Simulation summary

Compound & Case & Functional & Remark & Arrhenius activation energy of molecular desorption (250 °C) [eV] & Log10 of the prefactor of molecular desorption in s⁻¹ (250 °C) & Log10 of the rate constant of molecular desorption in s⁻¹ (150 °C) & Log10 of the rate constant of molecular desorption in s⁻¹ (250 °C) & Log10 of the rate constant of molecular desorption in s⁻¹ (350 °C) \\
\hline
amorphous SiO$_2$ surface with an OH density of 4.1 nm⁻² & TiCl4 adsorbed on a full inhibitor layer of bis(dimethylamino)dimethylsilane (bound by SiMe2(NMe2)2 + H* → SiC4H12N* + C2H7N; 2.1 per nm²), in-plane cell area 1.45 nm² & transition-state theory on r²SCAN+rVV10 & not checked against measurements; one patch of a glass that a learned potential made; the slab has a lower form; with estimated vibrations & 0.66 & 17.4 & 9.6 & 11.1 & 12.1 \\